Within DFT (r2SCAN), Y4AsO4Cl [P2/m, no. 10] (uniaxial strain ε = -0.5% along [010]) is found to have an average electron effective mass of 0.69 m₀. Within HSE06@PBE, thortveitite-type magnesium pyroarsenate (uniaxial strain ε = +1% along [100]) is found to have a calculated direct band gap of 4.918 eV. When NiBr2 (CdCl2 type, R-3m) is measured, the ordered moment is 2 μB (for Ni). Within rev-vdW-DF2, nickel bromide (NiBr2) [P-3m1, no. 164] is found to have a largest on-site spin moment of 1.346 μ_B. Within PBE0@PBE, LuAlN2 [P4/mmm] is found to have a calculated energy band gap of 2.56 eV.